DD-r2SCANH with spin-orbit coupling gives Cu2C6N5H4Br (Cc) a calculated VBM–CBM gap of 3.10 eV.